Simulation summary

[MACE-MPA-0 (machine-learned potential)] TiRh2Al5 (P2/m, #10): ΔEf = -0.5 eV atom⁻¹
[HSE06+D3] Bi3SbSeTe5 (R3m, #160), at a pressure of 1 GPa: volume = 32 A^3/atom
[r2SCAN] BaPdSn2 (C2/c, #15): density = 7.108 g/cm3, mean distance to the closest neighbouring atom = 2.848 Å, unit cell dimension a = 6.675 Å, unit cell dimension b = 12.06 Å, c lattice constant = 6.243 Å, conventional-cell β = 116.5 °
[PBEsol+DMFT] Fe2PtAgNi4 (P4/mmm, #123): calculated band-gap energy = 0.0 eV